{"compound": "isolated slab with 8 metal-atom layers built from bulk P42/nmc Hf₀.₅Zr₀.₅O₂ in the (100) orientation", "system": "indexed on a 3.6 × 3.6 × 5.2 Å cell, Hf and Zr in alternate planes, with 3 × (O replaced by 2 F) on each face per 37 Å² cell", "method": "LDA on r2SCAN+rVV10 geometries", "remark": "not checked against measurements; it may have no barrier to the lower form; only metastable", "size of the vacuum-level shift from one face to the other [eV]": 0.09}